{"formula": "InGaZnO4 in the amorphous phase", "case": "O atom (neighbours Ga at 1.87 Å (which has 4 O), Zn at 1.88 Å (4 O), Zn at 1.92 Å (3 O); 2.94 Å from the defect) at an O vacancy (charge +1; the missing O was bonded to 3 In and 1 Zn; nearest metals In at 1.8 Å, Zn at 1.9 Å, In at 2.5 Å, In at 2.6 Å and Ga at 3.5 Å)", "xc": "HSE06 on r2SCAN geometries", "remark": "not checked against measurements; a learned potential made the glass; this form is never the stable one in HSE06", "isotropic ¹⁷O hyperfine coupling [MHz]": -48.9, "principal ¹⁷O hyperfine value (smallest in size) [MHz]": -39.3, "principal ¹⁷O hyperfine value (middle in size) [MHz]": -39.4, "principal ¹⁷O hyperfine value (largest in size) [MHz]": -67.9}